DFT results

- CmI2Cl (C2/m): r2SCAN+rVV10 electron DOS effective mass 21 m₀, 300 K effective density of conduction-band states NC 2.4e+21 cm⁻³, energy separation to the next conduction band of the same spin 0.03 eV, hole eff. mass 1.4 m₀, effective hole mass in the layer plane 1.8 m₀, hole density-of-states effective mass 1.6 m₀
- CaHf4(PO4)6 (R-3): r²SCAN electron DOS effective mass 7.5 m₀, 300 K effective density of conduction-band states NC 5.2e+20 cm⁻³, energy difference between the first and second conduction bands 0.19 eV, hole eff. mass 12 m₀, hole density-of-states effective mass 9.9 m₀, effective density of states in the valence band at 300 K 7.8e+20 cm⁻³
- Na2UGeO6 (P42/m, tetragonal): r²SCAN electron DOS effective mass 38 m₀, 300 K effective density of conduction-band states NC 5.8e+21 cm⁻³, energy difference between the first and second conduction bands 0.00 eV, hole eff. mass 5.4 m₀, hole density-of-states effective mass 10 m₀, effective density of states in the valence band at 300 K 8.4e+20 cm⁻³
- Na2PbPaCl8 (P2/m, monoclinic): r2SCAN+rVV10 electron DOS effective mass 12 m₀, 300 K effective density of conduction-band states NC 1.1e+21 cm⁻³, energy separation to the next conduction band of the same spin 0.00 eV, energy of the opposite-spin conduction band minimum above the CBM 0.30 eV, hole density-of-states effective mass 19 m₀, effective density of states in the valence band at 300 K 2.1e+21 cm⁻³
- YAgOSe (P4/nmm, tetragonal): r²SCAN electron DOS effective mass 0.27 m₀, 300 K effective density of conduction-band states NC 3.5e+18 cm⁻³, energy difference between the first and second conduction bands 1.59 eV, hole eff. mass 0.70 m₀, hole density-of-states effective mass 2.8 m₀, effective density of states in the valence band at 300 K 1.2e+20 cm⁻³
- RbPbBr3 (Pnma): r2SCAN+rVV10 electron DOS effective mass 1.6 m₀, 300 K effective density of conduction-band states NC 5e+19 cm⁻³, energy difference between the first and second conduction bands 0.00 eV, hole eff. mass 1.9 m₀, hole density-of-states effective mass 3.1 m₀, effective density of states in the valence band at 300 K 1.4e+20 cm⁻³
- RbOH·H2O (P21/c, monoclinic): r²SCAN electron DOS effective mass 0.45 m₀, 300 K effective density of conduction-band states NC 7.6e+18 cm⁻³, energy difference between the first and second conduction bands 2.29 eV, hole eff. mass 8.0 m₀, hole density-of-states effective mass 8.2 m₀, effective density of states in the valence band at 300 K 5.9e+20 cm⁻³
- Li3Mg2NpS6 (C2/m, monoclinic): r²SCAN electron DOS effective mass 7.2 m₀, 300 K effective density of conduction-band states NC 4.9e+20 cm⁻³, energy separation to the next conduction band of the same spin 0.00 eV, hole eff. mass 6.7 m₀, hole density-of-states effective mass 6.2 m₀, effective density of states in the valence band at 300 K 3.9e+20 cm⁻³
- RbIn(SeO4)2 (R-3): r²SCAN electron DOS effective mass 0.57 m₀, 300 K effective density of conduction-band states NC 1.1e+19 cm⁻³, energy difference between the first and second conduction bands 1.58 eV, hole eff. mass 4.7 m₀, hole density-of-states effective mass 7.0 m₀, effective density of states in the valence band at 300 K 4.7e+20 cm⁻³
- La2Cu2O2TeS (P4mm): r²SCAN electron DOS effective mass 0.83 m₀, 300 K effective density of conduction-band states NC 1.9e+19 cm⁻³, energy difference between the first and second conduction bands 0.17 eV, hole eff. mass 0.70 m₀, hole density-of-states effective mass 2.0 m₀, effective density of states in the valence band at 300 K 7.3e+19 cm⁻³
- Tl2AuBr4 (P4/mmm, tetragonal): r2SCAN+rVV10 electron DOS effective mass 8.0 m₀, 300 K effective density of conduction-band states NC 5.7e+20 cm⁻³, energy separation to the next conduction band of the same spin 1.93 eV, hole eff. mass 2.2 m₀, hole density-of-states effective mass 6.7 m₀, effective density of states in the valence band at 300 K 4.4e+20 cm⁻³
- RbLiSnSe3 (P21/m, monoclinic): r2SCAN+rVV10 electron DOS effective mass 0.27 m₀, 300 K effective density of conduction-band states NC 3.5e+18 cm⁻³, energy difference between the first and second conduction bands 0.19 eV, hole eff. mass 0.97 m₀, hole density-of-states effective mass 1.8 m₀, effective density of states in the valence band at 300 K 5.8e+19 cm⁻³